Task: estimate the r²SCAN+rVV10 result for ZrPt2S4Se2 (Cm).
Answer: mean bond length at the Pt site for 6-fold coordination 2.453 Å